Calculated properties

At the r2SCAN+rVV10 level, an O vacancy with added N near the interface of amorphous HfO2 on monolayer WS2 (1.1 Å into the amorphous HfO2 from interface 1) (remark: one site in one model; the defect moves or rebonds away from this site; a lower structure may be missing; not checked against measurements) shows an Eb(N) at constant q = +2 (vs. free N atom, Eb > 0 means bound) of 1.74 eV, an energy to remove the bound N as a free atom, with EF at the VBM of monolayer WS2 of 1.85 eV, an Eb relative to an isolated N atom (positive if bound), EF at midgap of monolayer WS2 of 2.71 eV and an energy released on binding a free N atom, Fermi level at the conduction band minimum of monolayer WS2 of 4.35 eV.
According to HSE06 hybrid DFT, V_O with added N near the a-HfO2/a-SiO2 interface (0.3 Å into the a-HfO2 from interface 1) (remark: one site in one model; a lower structure may be missing; not checked against measurements) has an Eb(N) at constant q = +2 (vs. free N atom, Eb > 0 means bound) of 1.16 eV, a binding energy with respect to atomic N (positive = exothermic binding) at EF = EV of amorphous HfO2 of 1.16 eV and a dissociation energy for release of a free N atom, EF at midgap of a-HfO2 of 5.28 eV.
At the r2SCAN meta-GGA level, (V_O + N) near the interface of amorphous Al2O3 with overlying orthorhombic Hf0.5Zr0.5O2(100) (0.0 Å into the a-Al2O3 from interface 1) (remark: one site in one model; not checked against measurements) shows an Eb(N) at constant q = +1 (vs. free N atom, Eb > 0 means bound) of 4.09 eV, an Eb(N) at constant q = 0 (vs. free N atom, Eb > 0 means bound) of 6.38 eV, an Eb(N) at constant q = -1 (vs. free N atom, Eb > 0 means bound) of 9.14 eV and a binding energy (positive if bound) relative to a free N atom (Fermi level at the CBM of orthorhombic Hf0.5Zr0.5O2) of 9.10 eV.
According to HISS, V_O with added N near the a-Al2O3/a-InGa3Zn2O8 interface (0.3 Å into the a-InGa3Zn2O8 from interface 1) (remark: one site in one model; includes a wider rearrangement of the stack; a lower structure may be missing; the passivant doesn't stay bonded at the defect; a nearby site is lower; a lower state of another sort isn't counted; an unsure charge correction; its depth differs with its charge; not checked against measurements) has a binding energy with respect to atomic N (positive = exothermic binding) at EF = EV of amorphous InGa3Zn2O8 of 7.02 eV.
According to HSE06 hybrid DFT, V_O with added N near the a-Hf0.5Zr0.5O2/a-SiO2 interface (1.2 Å into the a-Hf0.5Zr0.5O2 from interface 1) (remark: one site in one model; a nearby site is lower; a lower state of another sort isn't counted; a lower structure may be missing; the defect moves or rebonds away from this site; includes a wider rearrangement of the stack; its depth differs with its charge; not checked against measurements) has an Eb(N) at constant q = +2 (vs. free N atom, Eb > 0 means bound) of 2.40 eV.
According to r2SCAN meta-GGA, V_O with added N near the a-Al2O3/a-InGaZnO4 interface (1.5 Å into the a-InGaZnO4 from interface 1) (remark: one site in one model; a nearby site is lower; a lower state of another sort isn't counted; a lower structure may be missing; the defect moves or rebonds away from this site; not checked against measurements) has a dissociation energy for release of a free N atom, EF at midgap of a-InGaZnO4 of 3.17 eV.
According to r2SCAN meta-GGA, V_O with added N near the a-HfO2/a-InGa3Zn2O8 interface (0.2 Å into the a-HfO2 from interface 1) (remark: one site in one model; includes a wider rearrangement of the stack; a lower structure may be missing; not checked against measurements) has a binding energy with respect to atomic N (positive = exothermic binding) at EF = EV of amorphous InGa3Zn2O8 of 7.30 eV.
At the HSE06 hybrid DFT level, an O vacancy with added N near the interface of amorphous SiO2 on amorphous InGaZnO4 (6.3 Å into the amorphous InGaZnO4 from interface 2) (remark: one site in one model; an unsure charge correction; a lower structure may be missing; includes a wider rearrangement of the stack; its depth differs with its charge; not checked against measurements) shows a binding energy with respect to atomic N (positive = exothermic binding) at EF = EV of amorphous InGaZnO4 of 8.07 eV and a dissociation energy for release of a free N atom, EF at midgap of a-InGaZnO4 of 4.14 eV.
According to HSE06 hybrid DFT, a regular Si-Si bond with added N near the interface of SiO2 on Si0.5Ge0.5(001) strained to Si (1.6 Å into the Si0.5Ge0.5 from interface 1) (remark: one site in one model; its rebonding leaves an atom further out short of a bond; not checked against measurements) has an Eb(N) at constant q = 0 (vs. free N atom, Eb > 0 means bound) of 5.85 eV and an Eb vs. free N atom (EF = Ec of Si0.5Ge0.5, > 0 if bound) of 6.38 eV.
At the HSE06 hybrid DFT level, V_O with added N near the a-La2O3/a-HfO2 interface (0.5 Å into the a-HfO2 from interface 1) (remark: one site in one model; includes a wider rearrangement of the stack; not checked against measurements) shows an Eb(N) at constant q = +1 (vs. free N atom, Eb > 0 means bound) of 4.44 eV.